r2SCAN gives monoclinic magnesium tetraphosphide [P21/c, No. 14] (at T = 300 K) a cutoff frequency for 50% of the phonon heat transport of 72 cm^-1 and a cutoff frequency for 90% of the phonon heat transport of 209 cm^-1.
r2SCAN predicts that olivine GeMn2S4 (at T = 600 K) has a cutoff frequency for 50% of the phonon heat transport of 42 cm^-1 and a cutoff frequency for 90% of the phonon heat transport of 96 cm^-1.
r2SCAN predicts that orthorhombic ordered Mg0.75Cd0.25O [Pmn21, No. 31] (at T = 300 K) has a cutoff frequency for 50% of the phonon heat transport of 53 cm^-1 and a cutoff frequency for 90% of the phonon heat transport of 256 cm^-1.
r2SCAN gives orthorhombic B2C2Mg [Pnnm, No. 58] (at T = 300 K) a cutoff frequency for 50% of the phonon heat transport of 293 cm^-1 and a cutoff frequency for 90% of the phonon heat transport of 682 cm^-1.
r2SCAN predicts that rhombohedral Al2Cr3CuSe8 [R3m, No. 160] (at T = 300 K) has a cutoff frequency for 50% of the phonon heat transport of 44 cm^-1 and a cutoff frequency for 90% of the phonon heat transport of 89 cm^-1.
r2SCAN gives hexagonal praseodymium(III) oxide (at T = 600 K) a cutoff frequency for 50% of the phonon heat transport of 69 cm^-1 and a cutoff frequency for 90% of the phonon heat transport of 342 cm^-1.
r2SCAN predicts that diopside (calcium magnesium metasilicate) [C2/c, No. 15] (at T = 300 K) has a cutoff frequency for 50% of the phonon heat transport of 98 cm^-1 and a cutoff frequency for 90% of the phonon heat transport of 322 cm^-1.
r²SCAN+rVV10 gives rhombohedral scandium(III) telluride [R-3, No. 148] (at T = 600 K) a cutoff frequency for 50% of the phonon heat transport of 39 cm^-1 and a cutoff frequency for 90% of the phonon heat transport of 80 cm^-1.
r2SCAN predicts that monoclinic BiCa2O6Sc [P21/c, No. 14] (at T = 300 K) has a cutoff frequency for 50% of the phonon heat transport of 60 cm^-1 and a cutoff frequency for 90% of the phonon heat transport of 208 cm^-1.
r2SCAN gives double perovskite barium magnesium tungstate (at T = 300 K) a cutoff frequency for 50% of the phonon heat transport of 73 cm^-1 and a cutoff frequency for 90% of the phonon heat transport of 288 cm^-1.
r²SCAN+rVV10 gives rhombohedral Bi3SbTe6 [R-3m, No. 166] (at T = 300 K) a cutoff frequency for 50% of the phonon heat transport of 21 cm^-1 and a cutoff frequency for 90% of the phonon heat transport of 60 cm^-1.
r²SCAN+rVV10 gives orthorhombic As2BaCaZn [Cmc21, No. 36] (at T = 600 K) a cutoff frequency for 50% of the phonon heat transport of 43 cm^-1 and a cutoff frequency for 90% of the phonon heat transport of 127 cm^-1.
r²SCAN+U predicts that triclinic CuMn2O8P2 [P-1, No. 2] (at T = 600 K) has a cutoff frequency for 50% of the phonon heat transport of 63 cm^-1 and a cutoff frequency for 90% of the phonon heat transport of 178 cm^-1.
r²SCAN+U gives triclinic FeGeLa2O6 [P-1, No. 2] (at T = 300 K) a cutoff frequency for 50% of the phonon heat transport of 76 cm^-1 and a cutoff frequency for 90% of the phonon heat transport of 463 cm^-1.
r²SCAN+rVV10 predicts that tetragonal AsBa2BiCa2O [I4mm, No. 107] (at T = 600 K) has a cutoff frequency for 50% of the phonon heat transport of 35 cm^-1 and a cutoff frequency for 90% of the phonon heat transport of 183 cm^-1.
r2SCAN predicts that triclinic Cu2O4Pd [P-1, No. 2] (at T = 300 K) has a cutoff frequency for 50% of the phonon heat transport of 77 cm^-1 and a cutoff frequency for 90% of the phonon heat transport of 191 cm^-1.
r²SCAN+U gives rhombohedral MgNiO3 [R-3, No. 148] (at T = 600 K) a cutoff frequency for 50% of the phonon heat transport of 118 cm^-1 and a cutoff frequency for 90% of the phonon heat transport of 299 cm^-1.
r2SCAN predicts that rhombohedral Ba3O9Pt2 [R-3c, No. 167] (at T = 300 K) has a cutoff frequency for 50% of the phonon heat transport of 49 cm^-1 and a cutoff frequency for 90% of the phonon heat transport of 101 cm^-1.
r2SCAN gives Li2AlO(BO3) [P21/c] (at 300 K) a cutoff frequency for 50% of the phonon heat transport of 72 cm^-1 and a cutoff frequency for 90% of the phonon heat transport of 168 cm^-1.
r2SCAN gives GaAlF6 [R-3] (at 300 K) a cutoff frequency for 50% of the phonon heat transport of 95 cm^-1 and a cutoff frequency for 90% of the phonon heat transport of 256 cm^-1.
r2SCAN predicts that monoclinic AsCaP [Pm, No. 6] (at T = 600 K) has a cutoff frequency for 50% of the phonon heat transport of 60 cm^-1 and a cutoff frequency for 90% of the phonon heat transport of 148 cm^-1.
r2SCAN predicts that La2SnS5 [Pbam] (at 600 K) has a cutoff frequency for 50% of the phonon heat transport of 60 cm^-1 and a cutoff frequency for 90% of the phonon heat transport of 159 cm^-1.
r2SCAN predicts that hexagonal O6Ru2Sr [P63/mcm, No. 193] (at T = 600 K) has a cutoff frequency for 50% of the phonon heat transport of 67 cm^-1 and a cutoff frequency for 90% of the phonon heat transport of 258 cm^-1.
r²SCAN+U gives tetragonal Mg6MnO8V [P4/mmm, No. 123] (at T = 600 K) a cutoff frequency for 50% of the phonon heat transport of 100 cm^-1 and a cutoff frequency for 90% of the phonon heat transport of 313 cm^-1.
r²SCAN+rVV10 predicts that rhombohedral Br2GeSc2 [R-3m, No. 166] (at T = 600 K) has a cutoff frequency for 50% of the phonon heat transport of 59 cm^-1 and a cutoff frequency for 90% of the phonon heat transport of 123 cm^-1.
r2SCAN predicts that Bi3Ga5O12 [Ia-3d] (at 300 K) has a cutoff frequency for 50% of the phonon heat transport of 35 cm^-1 and a cutoff frequency for 90% of the phonon heat transport of 223 cm^-1.
r2SCAN gives monoclinic CuLa2OP2 [C2/m, No. 12] (at T = 600 K) a cutoff frequency for 50% of the phonon heat transport of 53 cm^-1 and a cutoff frequency for 90% of the phonon heat transport of 136 cm^-1.
r2SCAN predicts that hexagonal LiO2Ta [P63/mmc, No. 194] (at T = 300 K) has a cutoff frequency for 50% of the phonon heat transport of 155 cm^-1 and a cutoff frequency for 90% of the phonon heat transport of 227 cm^-1.
r2SCAN predicts that monoclinic copper sulfate [C2/c, No. 15] (at T = 600 K) has a cutoff frequency for 50% of the phonon heat transport of 52 cm^-1 and a cutoff frequency for 90% of the phonon heat transport of 226 cm^-1.
r2SCAN predicts that rhombohedral zinc oxide [R3m, No. 160] (at T = 300 K) has a cutoff frequency for 50% of the phonon heat transport of 72 cm^-1 and a cutoff frequency for 90% of the phonon heat transport of 161 cm^-1.
r²SCAN+rVV10 gives tetragonal barium thioaluminate [P4/nbm, No. 125] (at T = 300 K) a cutoff frequency for 50% of the phonon heat transport of 110 cm^-1 and a cutoff frequency for 90% of the phonon heat transport of 255 cm^-1.
r2SCAN predicts that orthorhombic BeS2Zn [Pmn21, No. 31] (at T = 300 K) has a cutoff frequency for 50% of the phonon heat transport of 55 cm^-1 and a cutoff frequency for 90% of the phonon heat transport of 155 cm^-1.